| Formula | Space group | System | Method | Calculated smallest direct gap [eV] |
|---|---|---|---|---|
| yttrium scandium indium nitride YSc2InN4 | P2/m | shear strain of +4.5% between the [100] and [010] directions | PBEsol | 0.624 |
| ordered Ge0.75Si0.25C | P3m1 | - | PBE+D3(BJ) | 1.503 |
| ScGe2SbTe5 | P3m1 | under biaxial strain of +1.5% in the (0001) plane, other dimensions fixed | HSEsol | 0.724 |
| ordered LiCl0.75Br0.25 | C2/m | +2.4% (010) biaxial strain | GW (G₀W₀@PBE) | 7.784 |